Calculated properties

orthorhombic Rb2TiSe3 (space group Cmcm) was studied in r²SCAN+rVV10 (remark: without LO-TO splitting), where its maximum zone-center phonon frequency (no LO-TO splitting) equals 363 1/cm.

Within r²SCAN+rVV10, tetragonal CsLi2BAs2 (space group I4/mmm) (remark: without LO-TO splitting) is found to have a maximum zone-center phonon frequency (no LO-TO splitting) of 998 1/cm.